Computed values

the gas-phase reaction WCl5 + cyclo[CH2SiH2CH2SiH2] → W(CH2SiH2CH2SiH2Cl)Cl4 (second reactant: a molecular model of a carbosilane ring of two Si; surface modeled: a low-k organosilicate) was studied in transition-state theory with Eckart tunneling on PW6B95-D3(BJ)//ωB97X-D3(BJ) (ωB97X-V for some structures) (remark: not checked against measurements; strong spin-orbit coupling is left out), where its log10 k at 100 °C (high-pressure limit, k in cm³ molecule⁻¹ s⁻¹) equals -24.2, its log10 k at 200 °C (high-pressure limit, k in cm³ molecule⁻¹ s⁻¹) equals -22.2, its log10 k at 300 °C (high-pressure limit, k in cm³ molecule⁻¹ s⁻¹) equals -20.9 and its log10 k at 400 °C (high-pressure limit, k in cm³ molecule⁻¹ s⁻¹) equals -20.0.

The reaction Si-C + HF → Si-F + H-C of one molecule with one Si-C bond in amorphous SiCN:H with a hydrogen content of 39 at.% (simulation cell Si36N22C28H54) (at one 1.89 Å bond picked for a low product, with the attacked Si bonded to 1 H, 1 N and 2 C, and the leaving C to 1 H and 3 Si at angles of 90°, 110° and 146° to the bond, before the molecule comes) was studied in r2SCAN+rVV10 (remark: the glass is a bond-switching model), where its attacked-Si Bader charge equals 2.83 e and its atoms-in-molecules (AIM) net charge of the leaving carbon equals -2.11 e.

Within LAK on r2SCAN geometries, an O atom (neighbours Zn at 1.97 Å (which has 4 O), Zn at 1.98 Å (4 O), In at 2.14 Å (5 O), In at 2.22 Å (5 O); 2.64 Å from the defect) at interstitial H (charge 0; as H on metal; nearest metals Zn at 1.7 Å, In at 2.4 Å, Zn at 3.0 Å, In at 3.2 Å and Zn at 3.2 Å) in amorphous In-Ga-Zn-O (In:Ga:Zn = 4:2:3) (remark: a learned potential made the glass; the structure isn't a minimum in HSE06; this form is never the stable one in HSE06) is found to have an isotropic hyperfine interaction constant of the ¹⁷O nucleus of -23.2 MHz, a principal ¹⁷O HFCC (smallest in magnitude) of -11.2 MHz, a ¹⁷O hyperfine coupling Ayy (intermediate-magnitude principal value) of -11.4 MHz and a ¹⁷O hyperfine coupling Azz (largest-magnitude principal value) of -47.1 MHz.

Within HSE06-D3(BJ)//r2SCAN+rVV10, the reaction OH* + EtSH → SEt* + H2O (surface group's replacement) on m-ZrO2(-111) surface hydroxylated with 4.5 bridge-bonded OH per nm² (A = 1.33 nm² per surface cell) (remark: not checked against measurements) is found to have an adsorption energy before reaction, E(adsorbed) − E(separated) of -1.04 eV.

gaseous NbCl5⁺ (doublet, cation of: niobium pentachloride) was studied in ωB97X-D3(BJ), where its distance from the Nb centre to the nearest ligand Cl atom equals 2.182 angstrom, its center-to-ligand d_max(Nb–Cl) equals 2.415 angstrom, its minimum Cl-Nb-Cl angle equals 63 ° and its θ_max(Cl–Nb–Cl) equals 149 °.

adsorbed H2S on bare Pd(111) (molecular adsorption, coverage 0.95 nm⁻²) was studied in rev-vdW-DF2, where its minimum S-Pd distance between adsorbate S and surface Pd equals 2.32 angstrom.

Within harmonic transition-state theory on optB88-vdW//rev-vdW-DF2, the reaction CH3CH2CH3* → CH3CHCH3* + H* on Si-terminated NiSi2(111) (remark: the same calculation in rev-vdW-DF2 missed its lab check on barriers) is found to have a decadic logarithm of the forward rate coefficient in s⁻¹ at 200 °C of -3.1, a decadic logarithm of the forward rate coefficient in s⁻¹ at 300 °C of -0.5, a decadic logarithm of the forward rate coefficient in s⁻¹ at 400 °C of 1.4, a log10 kb (s⁻¹ per site, unit coverages) at 300 °C of -3.1 and a reactive sticking coefficient at 300 °C (log10) of -12.7.

a free-standing (101) film of 6 cation layers cut from polar orthorhombic (Pca21) HfO2 (polar axis c, with 1 × (F⁻ added on the positive face and O replaced by F on the negative face) per 36 Å² cell) was studied in r2SCAN+rVV10 (remark: the same calculation in HSE06 missed its lab check; the k-mesh can miss a band edge), where its IP (bulk VBM, P⁺ surface) equals 7.33 eV and its ionisation potential from the bulk valence band maximum at the negatively polarised face equals 7.74 eV.

gaseous Ru(OAc)3⁺ (triplet, cation of: tris(acetato)ruthenium) was studied in r2SCAN-D4//ωB97X-D3(BJ) (remark: the singlet is spin-contaminated, so the true gap is probably about twice this), where its electronic energy of the singlet state with respect to the triplet state equals 0.35 eV.

the cadmium–iridium neutral-atom pair in isolation (lowest state found, head-on (180° c.m. scattering), c.m. energies) was studied in scalar-relativistic Hartree-Fock (remark: not checked against measurements), where its apsis of the collision at 300 eV equals 0.989 angstrom, its apsis of the collision at 1000 eV equals 0.745 angstrom and its apsis of the collision at 3000 eV equals 0.549 angstrom.

In-site W paired with a native O interstitial in InGaZnO4 (P2/m, No. 10) (Ga and Zn ordered in rows, charge +1, on the In site with 6 O at 2.17 to 2.23 Å, atom: O with 1 W at 1.99 Å, 2 In at 2.08 Å and 4 O at 2.29 to 2.39 Å, part of the defect) was studied in r2SCAN ΔSCF (remark: such values missed their lab check), where its O 1s core-level binding energy shift relative to the average over O sites in the perfect crystal equals -0.09 eV, its initial-state component of the O 1s XPS chemical shift, referenced to the mean of all oxygen sites in the defect-free crystal equals 0.22 eV and its final-state relaxation contribution to the O 1s BE shift from the perfect-lattice O site average equals -0.31 eV.

Within scalar-relativistic LDA, an isolated pair of neutral Sr and Cd atoms (lowest electronic state found, classical scattering by the repulsive part of the potential, by centre-of-mass energy) (remark: not checked against measurements) is found to have a momentum transfer cross-section σmt at a collision energy of 100 eV of 5.00 Å², a momentum transfer cross-section σmt at a collision energy of 300 eV of 3.14 Å², a momentum transfer cross-section σmt at a collision energy of 1000 eV of 1.78 Å² and a momentum transfer cross-section σmt at a collision energy of 3000 eV of 0.937 Å².

Within ωB97X-D3(BJ), the exchange reaction GeCl4(g) + Al(CH3)3(g) → GeCl3CH3(g) + Al(CH3)2Cl(g) is found to have a bond length r(Ge–Cl) (reactant 1, reacting bond) of 2.11 angstrom, a Mayer bond order of the reacting Ge-Cl bond in the first reactant of 1.12, a Ge partial charge in the first reactant (Hirshfeld scheme) of 0.42 e, a r(Al-C) for the reacting bond of reactant 2 of 1.96 angstrom, a Mayer bond order (MBO) of the reactive Al–C bond in the second reactant of 1.05 and a q(Al) (Hirshfeld, second reactant) of 0.59 e.

Within RPBE//r2SCAN+rVV10, the etch step *PtF + *F → PtF2(g) (the Pt is an adatom, and takes F from the terrace) on Pt(111) with 0.9×10¹⁴ F/cm² on its terrace (surface area of 1.07 nm² per cell) (remark: not checked against measurements; its electronic state is in doubt) is found to have an energy of reaction forming the adsorbed product, lowest-energy structure found of 0.23 eV.

the gas-phase reaction CoCp2 + Si(NH2)4 → Co(NHSi(NH2)3)Cp + CpH (second reactant: a molecular model of an amino group; surface modeled: silicon nitride) was studied in transition-state theory with Eckart tunneling on PBE0-D3(BJ)//ωB97X-D3(BJ) (remark: not checked against measurements; another of the model's groups binds in the highest saddle, which may lie too low; needs a change of spin, so may be far slower), where its decadic logarithm of the limiting high-pressure rate constant k∞ in cm³ molecule⁻¹ s⁻¹ at 100 °C on the quartet potential energy surface equals -24.1, its decadic logarithm of the limiting high-pressure rate constant k∞ in cm³ molecule⁻¹ s⁻¹ at 200 °C on the quartet potential energy surface equals -22.0, its decadic logarithm of the limiting high-pressure rate constant k∞ in cm³ molecule⁻¹ s⁻¹ at 300 °C on the quartet potential energy surface equals -20.6 and its decadic logarithm of the limiting high-pressure rate constant k∞ in cm³ molecule⁻¹ s⁻¹ at 400 °C on the quartet potential energy surface equals -19.6.

the chromium–tungsten neutral-atom pair in isolation (lowest state found, E_int/Vnn, with Vnn the nuclear repulsion energy) was studied in scalar-relativistic r2SCAN (remark: not checked against measurements), where its screening function at r = 0.3 Å equals 0.115, its screening function at r = 0.35 Å equals 0.0895, its screening function at r = 0.4 Å equals 0.0695, its screening function at r = 0.45 Å equals 0.0544, its screening function at r = 0.5 Å equals 0.0432 and its screening function at r = 0.6 Å equals 0.0280.